| compound | symmetry | system | theory | volume [Å³/atom] |
|---|---|---|---|---|
| CsBe4P3 | P4/mmm | P = 16 GPa | PET-OMat-S (machine-learned potential) | 14.0 |